[HISS] missing O atom with 2 H atoms added, near the boundary of amorphous ZrO₂ on amorphous Al₂O₃, distance from interface 1 into the amorphous Al₂O₃: 0.1 Å (remark: one site in one model; one charge is only metastable; the glass itself may hold the carrier; the passivant doesn't stay bonded at the defect; includes a wider rearrangement of the stack; the same calculation in HSE06 missed its lab check): +4/+3 trap level above the valence band edge of amorphous ZrO₂ = 6.56 eV